Computed values

crystal; case; method; remark; Arrhenius activation energy of the reaction from the adsorbed state at 250 °C [eV]; common logarithm of the forward reaction rate coefficient (per second, from the adsorbed state) at 250 °C; log10(k_−1/s⁻¹) for the reverse step at 250 °C; lg of the reactive collision probability at the surface at 250 °C
amorphous SiO2 with 4.1 OH per nm²; reaction O-H* + HfCp(OMe)3 → O-Hf(C5H5)(OMe)2* + MeOH (HfCp(OMe)3 = (cyclopentadienyl)trimethoxohafnium), 1.45 nm² cell, gas at 10 Pa; transition-state theory on rev-vdW-DF2//r2SCAN+rVV10; "this method missed its lab check on sticking probabilities; one patch of a glass that a learned potential made; the slab has a lower form"; 0.27; 9.9; 7.4; -0.3